Computed values

At the r²SCAN level, rhombohedral antimony (R-3m) (at a pressure of 6 GPa) (remark: doubtful) shows an average DOS within approximately ±0.2 eV of the Fermi level of 0.144 states/eV per atom. According to GGA-PBE, TiVO4 (I-4m2) (+2.4% uniaxial strain along [001]) has an average DOS within approximately ±0.2 eV of the Fermi level of 0.562 states/eV per atom, a spin polarization P close to the Fermi level of 96.99 %, a maximum local spin moment of 0.795 Bohr magnetons, an energy difference ΔE with respect to the unstrained lattice of 1.921 meV/atom and a stress along the uniaxial loading direction (positive for tension) of 2.090 GPa.